Simulation summary

Compound  Symmetry  Method  AFQMC correction to E$_{coh}$ [eV per atom]
BeCu$_2$GeS$_4$  I$\bar{4}$  AFQMC on cohesion (against r2SCAN)  0.00
Ca$_3$GeN$_3$  R$\bar{3}$  AFQMC on cohesion (against r2SCAN)  -0.13
inverse perovskite Sr$_3$SbN  -  AFQMC on cohesion (against r2SCAN)  -0.09
anti-Ruddlesden-Popper Ca$_4$P$_2$O  -  AFQMC on cohesion (against r2SCAN+rVV10)  -0.35
2H-lead diiodide  -  AFQMC on cohesion (against r2SCAN+rVV10)  0.01
RuSi4P4  P1  AFQMC on cohesion (against r2SCAN)  0.15
Ra$_2$HCl$_2$F  P4/nmm  AFQMC on cohesion (against r2SCAN)  0.03
GaSiO$_3$  P1  AFQMC on cohesion (against r2SCAN)  0.01
CuAl3P2Se2  P-4m2  AFQMC on cohesion (against r2SCAN)  0.05
Ba2(O2)F2  C2/m  AFQMC on cohesion (against r2SCAN)  -0.08
Mg2TeO5  C2/c  AFQMC on cohesion (against r2SCAN)  -0.06
thortveitite-type indium digermanate  -  AFQMC on cohesion (against r2SCAN)  0.04
Sr$_3$Li$_4$Ge$_2$N$_6$  C2/m  AFQMC on cohesion (against r2SCAN)  0.04
CaMg$_2$P$_2$O$_8$  P$\bar{3}$  AFQMC on cohesion (against r2SCAN)  -0.06
barium strontium gold nitride (BaSrAuN)  R3m  AFQMC on cohesion (against r2SCAN)  -0.09
CdHgSeS  R3m  AFQMC on cohesion (against r2SCAN)  0.07
sodium tin bromide (Na$_2$SnBr$_4$)  Cmmm  AFQMC on cohesion (against r2SCAN+rVV10)  -0.01
ScInSe2  R-3m  AFQMC on cohesion (against r2SCAN+rVV10)  -0.13
Mg$_2$PN$_3$  Cmc2$_1$  AFQMC on cohesion (against r2SCAN)  0.00
beta-silylpotassium  -  AFQMC on cohesion (against r2SCAN)  0.03
Si$_2$BP  I$\bar{4}$2d  AFQMC on cohesion (against r2SCAN)  0.03
K2TeS4  P1  AFQMC on cohesion (against r2SCAN+rVV10)  -0.09
SrSiN$_2$  P2$_1$/c  AFQMC on cohesion (against r2SCAN)  0.00
AgSrTeF  P4/nmm  AFQMC on cohesion (against r2SCAN+rVV10)  -0.25
lithium calcium antimonide (LiCaSb)  F$\bar{4}$3m  AFQMC on cohesion (against r2SCAN)  0.00
scandium carbide (Sc$_4$C$_3$)  I$\bar{4}$3d  AFQMC on cohesion (against r2SCAN)  -0.15
Ba3(AsO4)2  R-3m  AFQMC on cohesion (against r2SCAN)  0.00
zinc-blende ZnS  F$\bar{4}$3m  AFQMC on cohesion (against r2SCAN)  0.02
tetragonal perovskite strontium tin oxide  -  AFQMC on cohesion (against r2SCAN)  -0.01
MgSnP2  I-42d  AFQMC on cohesion (against r2SCAN)  0.08
calcium magnesium oxide (Ca$_3$MgO$_4$)  Cmmm  AFQMC on cohesion (against r2SCAN)  -0.13
scheelite-type strontium molybdate(VI)  I4$_1$/a  AFQMC on cohesion (against r2SCAN)  -0.03